{"formula": "AlB2-type VB2", "case": "-0.8% equibiaxial strain in (0001)", "xc": "PET-OMat-S (machine-learned potential)", "lowest zone-centre optic mode frequency (negative when imaginary) [cm-1]": 464.3}
{"formula": "radium bismuth oxide (RaBi2O6)", "sg": "P-31m", "xc": "PET-MAD-S 1.6 (machine-learned potential)", "lowest zone-centre optic mode frequency (negative when imaginary) [cm-1]": 83.25}